- Ba₃Sr₂In₄ (P3̄m1, no. 164), (101̄1) surface, slab thickness = 18.4 Å: DFT-HSE06 computed electronic band gap 0.00 eV
- wurtzite cadmium selenide (P6₃mc, no. 186), (101̄0) surface, slab thickness = 7.5 Å: r2SCAN+D4 computed electronic band gap 1.73 eV [lab value: bulk CdSe (P63mc): band gap 1.7 eV (300 K)]
- YHBrI (P6₃mc, no. 186), atomically thin sheet, 1L: mTASK computed electronic band gap 4.84 eV
- NaAlSe₂ (I4̄2d, no. 122): evGW@r2SCAN computed electronic band gap 4.79 eV
- Rh₄CoAl₅ (P4/mmm, no. 123), (101) surface, slab thickness = 11.6 Å: DFT-HSE06 computed electronic band gap 0.00 eV
- CdZn2O3 (Cc): HISS computed electronic band gap 2.58 eV
- ZrIn₂, thin (001)-oriented layer, ca. 14 Å thick, outermost indium exchanged for tin: DFT-HSE06 computed electronic band gap 0.00 eV
- Mg3Zr4 (I4/mmm), (101) surface, 9.1 Å film: DFT-HSE06 computed electronic band gap 0.00 eV